Calculated properties

RPBE-D3//r²SCAN+rVV10 gives acetylacetone (enol) adsorbed on zinc-blende ZnS(110), with one H2S for each top Zn, a third of them split into SH and H (not dissociated, surface concentration 0.82E14 cm-2) (remark: not checked against measurements) a binding energy to the surface (negative if bound) of -0.50 eV.
PBE0-D3(BJ)//ωB97X-D3(BJ) predicts that the gas-phase reaction Rh(acac) + SiHCl₃ → RhH(SiCl₃)(acac) (acac: acetylacetonate) (remark: the same calculation in ωB97M-V missed its lab check on transition metals' reaction enthalpies; a ground state's spin is unsure; the bond is only partly broken in the product) has an enthalpy of reaction at 298 K of -212.6 kJ mol⁻¹.
r²SCAN+rVV10 gives t-phase (P42/nmc) ZrO₂ containing 12.5 at.% Al on a cation basis and compensating V_O on 3.12% of the O sites, with Al successively filling adjacent cation planes parallel to (001) of the polar phase (σ = 0, Zr₂₈Al₄O₆₂ supercell) (remark: not checked against measurements; the cell is held, and may deform if free) an ε∞ (mean) of 4.82.
HSE06 on r²SCAN+rVV10 geometries predicts that a 6-layer stack of MoS2 in AbA BcB AbA CaC BcB CaC stacking (sites lettered from the bottom, anions in capitals) (remark: not checked against measurements) has a difference in mean electrostatic potential at the atomic sites (layer 2 minus layer 1, counted from the bottom) of -42.2 mV, a difference in mean electrostatic potential at the atomic sites (layer 3 minus layer 2, counted from the bottom) of 50.8 mV, a difference in mean electrostatic potential at the atomic sites (layer 4 minus layer 3, counted from the bottom) of 51.8 mV, a difference in mean electrostatic potential at the atomic sites (layer 5 minus layer 4, counted from the bottom) of 50.6 mV and a difference in mean electrostatic potential at the atomic sites (layer 6 minus layer 5, counted from the bottom) of -56.0 mV.
optB88-vdW//rev-vdW-DF2 predicts that the reaction SiI₃N(C(CH₃)(NCH(CH₃)₂))(CH(CH₃)₂)* → SiI₂N(C(CH₃)(NCH(CH₃)₂))(CH(CH₃)₂)* + I* on Ni/Si-terminated NiSi(010) (axes b < a < c) (remark: the same calculation in rev-vdW-DF2 missed its lab check; the surface itself rearranges) has a TS energy vs. gas-phase reactant of -0.74 eV.
r²SCAN+rVV10 gives a gain peak (mostly the O-H stretch of hydrogen-bonded OH bonded to Si; the higher in wavenumber of 2 such) in the infrared difference spectrum (after less before, reacting groups only, field normal to the surface, 20 cm-1 line width) of the step O-HfCl3* + HCOOH → O-HfCl2(O2CH)* + HCl (earlier: HfCl4 binds at O-H and loses Cl as HCl) on α-cristobalite SiO₂(101) with a single-silanol density of 4.9 nm⁻² (slab model with a cell area of 1.6 nm²) (remark: not checked against measurements; the product may have lower forms) an increase in infrared intensity per cell (equivalent single line of the same height) of 150 km/mol.
RPBE//rev-vdW-DF2 gives HCHO adsorbed on Ru(0001) precovered with 1.3 cod per nm² (1.59 nm² cell, cod: 1,5-cyclooctadiene) (remark: the same calculation in rev-vdW-DF2 missed its lab check on clean surfaces) a ΔE_ads (negative for stable adsorption) of -0.57 eV.
r2SCAN gives a Ga vacancy near the interface of Al2SiO5 on GaN(0001) (1.5 Å into the GaN from interface 2, the N face, (000-1), of GaN against Al2SiO5, at a site bonded to 4 N) (remark: one site in one model; the same calculation in HSE06 missed its lab check) a thermodynamic charge-state transition energy (-1/-2) from the valence band top of GaN of 1.52 eV.
r2SCAN gives a Ga atom (bonded to 4 O; 3.81 Å from the defect) at an O vacancy with two H 2.7 and 4.2 Å away (charge +2; as one H on metal and a hydroxyl; the missing O was bonded to 3 Ga; the metals nearest to the vacant site are Ga at 2.0 Å, Ga at 2.1 Å, Ga at 2.4 Å, Ga at 2.8 Å and Ga at 3.4 Å) in amorphous ternary oxide containing gallium and zinc in a mole ratio of 5 to 1 (remark: such values missed their lab check; a learned potential made the glass) a gallium-71 quadrupolar coupling C_Q of 6.3 MHz and a ηQ of 0.88.
rev-vdW-DF2 with spin-orbit coupling predicts that a bilayer of GaSe-type In2SeTe (Se-In-In-Te from the bottom) in AbbA BaaB stacking (stacking sequence read from the bottom up, capital letters denote anions) (remark: not checked against measurements) has a VBM at Γ relative to the vacuum level above of -4.993 eV, a projected weight of the highest-energy valence band state on layer 1 from the bottom of 99 %, a projected weight of the highest-energy valence band state on layer 2 from the bottom of 1 %, an EC(Γ) − E_vac,top of -4.515 eV, a proportion of the conduction-band-edge state localised in layer 1 from the bottom of 38 % and a proportion of the conduction-band-edge state localised in layer 2 from the bottom of 62 %.
ωB97M-V/C-PCM//B3LYP-D4 predicts that aqueous peracetic acid with HF oxidizing the Ge-Ge bond of the germanium model cluster Ge(GeH₃)₂(OH)-GeH₃ (1 mol dm⁻³ preassociated etchant, 3 further water molecules treated explicitly, oxidation in more than one elementary step) (remark: this method missed its lab check; the change with temperature is unreliable; probably too high, as this functional overestimates saddles with a long O-O bond; ωB97M-V's barriers for Ge and SiGe are far above those from measured etch rates) has a log10 of the reaction rate per bond in 1/s from the Eyring equation at 80 °C with the preassociated etchant complex at 1 M of -5.7.
CCSD(T)//ωB97X-D3(BJ) predicts that the gas-phase ion-pair formation e⁻ + NbEtCl4 → NbEtCl3⁺ + Cl⁻ + e⁻ (remark: not checked against measurements; some of this molecule's thresholds have a large triples correction) has a thermodynamic threshold energy at 0 K of 6.92 eV.